First-principles data

Compound, Space group, Theory, V/N [Å^3/atom]
LaRu2GeSi, I4mm, DFT (PBEsol), 17.9